Computed values

Q: What does r2SCAN+rVV10 give for monoclinic Ag<sub>3</sub>Sc<sub>2</sub>Te<sub>6</sub>Y (C2/m, #12)?
A: The CBM effective mass is 0.77 m0.

Q: What does r2SCAN+U give for cubic FeHfO<sub>6</sub>Sr<sub>2</sub> (Fm-3m, #225)?
A: The ε<sub>2</sub>^inter(3 eV) is 0.67 and the ε<sub>2</sub>^inter(5 eV) is 1.4.